Simulation summary

| formula | space group | case | theory | remark | result |
|---|---|---|---|---|---|
| Ta4IrC2 | P21/m | neutral Ta vacancy (15-fold site), 28-atom cell, from the pure elements | DFT-PBEsol | - | E_f 3.89 eV |
| Ga3Al3N5P | Pm | neutral gallium vacancy (V_Ga) (site 2 of 3), calculated in a cell of 24 atoms | vdW-DF-cx | - | total spin moment ms of the cell 0.945 μB; maximum local spin moment 0.428 μB |
| Y4Zn3Al | Pmmm | neutral yttrium vacancy (V_Y) (next to 2 Al and 6 Zn), relative to the pure elements, supercell of 32 atoms | SG4 | doubtful: it includes the strain energy of another functional's geometry | E_f 2.02 eV |
| UCrO4 | P2_1/c | (001) surface, 8.0-Å-thick slab | DFT-PBEsol | - | surface energy σ 1.03 J m⁻² |
| CaRh2Ge2 | I4/mmm | (100) surface, 8.2-Å-thick slab | r²SCAN-L | doubtful: it includes the strain energy of another functional's geometry | surface energy σ 1.40 J m⁻² |
| WB4 | P6_3/mmc | (10-10) surface, 5.1-Å-thick slab | r²SCAN+SOC | - | workfunction 4.50 eV |
| MgSc3Pd2 | - | (110)-oriented slab, thickness: approx. 12 Å | GAM | - | workfunction 3.54 eV |
| Al5As3Se3 | Pm | neutral Al vacancy (next to 4 As), 33-atom cell | DFT-HSE06 | doubtful: the moment doesn't fit the electron count, so bands are partly filled on this k-mesh | computed max. energy gap near EF 1.349 eV; computed electronic gap between occupied and empty levels 0.000 eV; total spin moment ms of the cell 2 μB; maximum local spin moment 0.294 μB |
| Sn4SbP2 | R-3m | - | DFT-PBEsol | without LO-TO splitting | maximum zone-center phonon frequency (no LO-TO splitting) 209 cm-1 |
| Sc9In3N2 | P-3m1 | Bi substituting for In (site 2 of 2), 1 in 6 | DFT-r2SCAN | - | DOS within ~0.4 eV of EF 0.836 states/eV per atom |
| Sn3PbSi2 | I-4m2 | - | SOGGA | - | DOS within ~0.4 eV of EF 0.146 states/eV per atom |
| Mg2C3 | C2/m | (100) surface, 14.0-Å-thick slab | DFT-HSE06 | - | average nearest-neighbor distance ⟨dNN⟩ 1.687 Å; slab thickness between the outermost nuclei 13.67 Å; shortest interatomic distance d_min 1.314 Å |
| Au4Cu3 | I4/mmm | (100) surface, 4.4-Å-thick slab | DFT-PBEsol | doubtful | DOS within ~0.2 eV of EF 0.372 states/eV per atom |
| In4PAsSb2 | P3m1 | (11-20) surface, 4.4-Å-thick slab | DFT-HSE06 | - | ionization energy 5.59 eV |
| RbK2Ag3Sb2 | R-3m | - | M06-2X | - | computed max. energy gap near EF 3.580 eV; computed electronic gap between occupied and empty levels 3.580 eV |
| LaAgCuGe2 | I-4m2 | neutral silver antisite on the copper site (Ag_Cu), relative to the pure elements, supercell of 25 atoms | PET-MAD-S 1.6 (machine-learned potential) | - | E_f 0.07 eV |
| TiO | P-62m | - | r²SCAN+SOC | doubtful: the average over energy may be far from the value at the Fermi level itself, and can even change the other way | DOS within ~0.4 eV of EF 0.178 states/eV per atom |
| CaNi2In2 | C2/m | (010) surface, 6.0-Å-thick slab | DFT-r2SCAN | - | workfunction 3.75 eV |
| NiCu3Al6 | P3m1 | - | PET-OMat-S (machine-learned potential) | - | lowest ω_opt(Γ) (< 0 if imaginary) 82.85 cm-1 |
| Ga4PAsSb2 | R3m | neutral phosphorus vacancy (V_P), relative to the pure elements, supercell of 32 atoms | DFT-r2SCAN | doubtful: a label or description may not fit the structure that was computed | E_f 2.69 eV |
| KAgF6 | R-3m | (11-20) surface, 11.5-Å-thick slab | mBEEF | - | ionization energy 10.36 eV |
| ordered Sn1.5Ge2.5C | Imm2 | - | DFT-HSE06 | - | DOS within ~0.2 eV of EF 0.134 states/eV per atom |
| ScCo2ZnGe2 | P-3m1 | Cd substituting for Zn, 1 in 6 | DFT-r2SCAN | - | DOS within ~0.4 eV of EF 0.637 states/eV per atom |
| 3R-NbSe2 | - | substitutional chlorine on the selenium site (Cl_Se) (site 1 of 2), site fraction 1/32 | BEEF-vdW | doubtful: the cells may differ in a second way, such as a distortion that only some of them made, so their differences needn't come from the stated change | DOS within ~0.4 eV of EF 0.671 states/eV per atom |